crystal & symmetry & method & remark & magnetic moment [μB per atom] \\
\hline
ScTeI & Pmmn, orthorhombic & r2SCAN+D3 & - & 0.00 \\
RbCrHfF7 & C2/m & r2SCAN+U & the magnetic order is undecided & 0.00 \\